Formula & Case & Functional & Remark & Result \\
\hline
O vacancy near the SiO$_{2}$/Si$_{0.75}$Ge$_{0.25}$(001) interface, Si$_{0.75}$Ge$_{0.25}$ coherently strained to Si & 0.1 Å into the amorphous SiO2 from interface 1, total charge 0, reaction: Si-Si + HF → Si-F + H-Si & RPBE & one path at one site in one model; not checked against measurements & forward barrier 1.62 eV; reverse barrier 2.42 eV; reaction energy (final less initial state) -0.80 eV \\
Si DB backed by three C atoms near the 4H-SiC(11$\bar{2}$0)/SiO$_{2}$ interface & 0.8 Å into the 4H-SiC from interface 2, total charge 0, reaction: Si• + H2 → Si-H + H & RPBE & one path at one site in one model; the H2 is bound to the site; the same calculation in HSE06 missed its lab check & forward barrier 0.12 eV; reverse barrier 0.03 eV; reaction energy (final less initial state) 0.10 eV \\
a regular Si-O bond near the interface of SiO2 on Si(001) & 0.7 Å into the amorphous SiO2 from interface 1, total charge 0, reaction: among the atoms of Si-O + H2O, a step that breaks O-H and forms Si-O and O-H & HISS & one path at one site in one model; a more direct path may be much lower; the reactants have a lower arrangement; not checked against measurements & forward barrier 1.21 eV \\
normal As-As bond close to the interface between Al$_{2}$O$_{3}$ and the As-terminated In$_{0.5}$Ga$_{0.5}$As(001) surface & 1.2 Å into the In0.5Ga0.5As from interface 1, the upper As-terminated (001) face of In0.5Ga0.5As against Al2O3, total charge 0, reaction: among the atoms of As-As + HF, a step that breaks As-As, Al-O and F-H and forms As-As, As-H, Al-F and Al-F & r²SCAN & one path at one site in one model; a more direct path may be much lower; an end point may not be fully relaxed; the path dips below its start; not checked against measurements & forward barrier 0.29 eV \\
V_O near the a-Al$_{2}$O$_{3}$/a-InGaZn$_{4}$O$_{7}$ interface & 0.7 Å into the amorphous Al2O3 from interface 1, total charge +1, reaction: H in the O vacancy → the vacancy + H on a nearby anion & r²SCAN & one path at one site in one model; not checked against measurements & forward barrier 1.75 eV \\
Si DB with Si_2O backbonding near the interface of HfO$_{2}$/SiO$_{2}$/Si(001) & 0.6 Å into the Si from interface 1, the upper (001) face of Si against SiO2, total charge 0, reaction: Si-F + H2O → Si-OH + HF & HISS & one path at one site in one model; not checked against measurements & forward barrier 1.37 eV; reverse barrier 3.00 eV; reaction energy (final less initial state) -1.63 eV \\
threefold-coordinated N with a dangling bond (bonded to two Si and one Al) near Si$_{3}$N$_{4}$/Al$_{0.25}$Ga$_{0.75}$N interfaces on polar Al$_{0.25}$Ga$_{0.75}$N faces & 1.2 Å into the amorphous Si3N4 from interface 1, the metal face, (0001), of Al0.25Ga0.75N against Si3N4, total charge 0, reaction: N-H + H′2 → N-H′ + HH′ & HSE06 & one path at one site in one model; an end point may not be fully relaxed; more than one step, with one saddle converged; not checked against measurements & forward barrier 1.25 eV \\
near-interface Ge dangling-bond defect backed by one Ge and two O in GeO$_{2}$ on Ge(001) (model 2) & 1.1 Å into the amorphous GeO2 from interface 1, total charge 0, reaction: Ge• + HF → Ge-F + H & r²SCAN+rVV10 & one path at one site in one model; a route with other bond changes is lower; an end point may not be fully relaxed; more than one step, with one saddle converged; the path dips below its start; not checked against measurements & forward barrier 1.66 eV \\
a regular O atom near the interface of amorphous Al2O3 on amorphous InGaZnO4 & 3.9 Å into the amorphous InGaZnO4 from interface 2, total charge +1, reaction: O-H → H on another O, sought towards the channel's middle & r²SCAN & one path at one site in one model; may include a change elsewhere in the stack; the reactants have a lower arrangement; not checked against measurements & forward barrier 0.17 eV \\
a regular O atom near the interface of amorphous Al2O3 on amorphous In3GaZn2O8 & 1.4 Å into the amorphous Al2O3 from interface 2, total charge +1, reaction: O-H → H on another O, sought towards the channel's middle & r²SCAN & one path at one site in one model; may include a change elsewhere in the stack; not checked against measurements & forward barrier 0.78 eV; reverse barrier 2.08 eV; reaction energy (final less initial state) -1.30 eV \\
regular O atom near the a-SiO$_{2}$/a-InGaZnO$_{4}$ interface & 0.1 Å into the amorphous SiO2 from interface 2, total charge +1, reaction: O-H → H on another O, sought towards the channel's middle & r²SCAN & one path at one site in one model; not checked against measurements & forward barrier 0.85 eV; reverse barrier 1.42 eV; reaction energy (final less initial state) -0.57 eV \\
Ga3≡N• dangling bond near the Al$_{2}$O$_{3}$/Al$_{0.25}$Ga$_{0.75}$N(0001) interface & 1.0 Å into the Al0.25Ga0.75N from interface 2, the N face, (000-1), of Al0.25Ga0.75N against Al2O3, total charge 0, reaction: N• + H2 → N-H + H & HISS & one path at one site in one model; a doubtful saddle; no saddle lies above both ends; not checked against measurements & forward barrier 0.00 eV; reverse barrier 0.50 eV \\
Ga3≡N• dangling bond near the Si$_{3}$N$_{4}$/GaN(1$\bar{1}$00) interface & 1.0 Å into the GaN from interface 2, total charge 0, reaction: N• + H2 → N-H + H & r²SCAN+rVV10 & one path at one site in one model; the start was held apart, and is no minimum; a doubtful saddle; no saddle lies above both ends; more than one step, with one saddle converged; not checked against measurements & forward barrier 0.00 eV \\
an O vacancy near the interface of monoclinic HfO2(001) on amorphous SiO2 & 2.2 Å into the amorphous SiO2 from interface 1, total charge 0, reaction: among the atoms of Si-Si + HF, a step that breaks Hf-F, O-Si, Si-F, Si-O and Si-H and forms Si-H and Si-F & r²SCAN & one path at one site in one model; a more direct path may be much lower; not checked against measurements & forward barrier 2.20 eV; reverse barrier 0.41 eV \\
V_O near the a-HfO$_{2}$/a-InGaZnO$_{4}$ interface & 2.6 Å into the amorphous InGaZnO4 from interface 2, total charge +1, reaction: H in the O vacancy → the vacancy + H on a nearby anion & HISS & one path at one site in one model; not checked against measurements & forward barrier 1.95 eV; reverse barrier 1.67 eV; reaction energy (final less initial state) 0.28 eV \\
silicon dangling bond backed by one germanium, one oxygen and one silicon atom near the interface of HfO$_{2}$/SiO$_{2}$ on Si$_{0.5}$Ge$_{0.5}$(001) strained to the silicon lattice & 0.7 Å into the Si0.5Ge0.5 from interface 1, the upper (001) face of Si0.5Ge0.5 against SiO2, total charge 0, reaction: Si• + H2O → Si-OH + H & HSE06 & one path at one site in one model; the molecule starts bonded to another atom; the released atom ends up bonded, not free; not checked against measurements & forward barrier 2.03 eV \\
V_O defect in the interface region of Si$_{4}$O$_{5}$N$_{2}$ on Si(001) & 0.3 Å into the amorphous Si4O5N2 from interface 1, total charge 0, reaction: Si-Si + NH3 → Si-NH2 + H-Si & r²SCAN+rVV10 & one path at one site in one model; an end point may not be fully relaxed; more than one step, with one saddle converged; not checked against measurements & forward barrier 2.04 eV; reverse barrier 2.71 eV \\
V_O near the a-HfO$_{2}$/a-InGaZn$_{4}$O$_{7}$ interface & 1.0 Å into the amorphous HfO2 from interface 1, total charge +1, reaction: H in the O vacancy → the vacancy + H on a nearby anion & HISS & one path at one site in one model; not checked against measurements & forward barrier 1.51 eV; reverse barrier 0.09 eV; reaction energy (final less initial state) 1.41 eV \\
Si dangling-bond defect of the Si_2O≡Si type near the interface of Al$_{2}$O$_{3}$ on Si(001) & 0.6 Å into the Si from interface 1, the upper (001) face of Si against Al2O3, total charge 0, reaction: Si-H + H2O → Si-OH + H2 & HISS & one path at one site in one model; not checked against measurements & forward barrier 1.42 eV; reverse barrier 1.34 eV; reaction energy (final less initial state) 0.08 eV \\
silicon dangling bond back-bonded to three silicon atoms near the interface of HfO$_{2}$ with Si(001) & 0.7 Å into the Si from interface 2, the lower (001) face of Si against HfO2, total charge 0, reaction: Si-H → bare Si + H in a nearby bond & RPBE & one path at one site in one model; the same calculation in HSE06 missed its lab check & forward barrier 1.68 eV \\